r2SCAN meta-GGA predicts that chalcopyrite BeSiAs2 has a bulk modulus of 84 GPa. SevenNet-0 (machine-learned potential) gives Zr3Al2O (P4132) a shear modulus (Hill average) of 53.06 GPa, a Young's modulus (Hill average) of 142.9 GPa, an elastic constant C11 of 220.6 GPa, an elastic constant C12 of 122.0 GPa, an elastic constant C44 of 55.71 GPa and a Poisson's ratio (Hill average) of 0.346.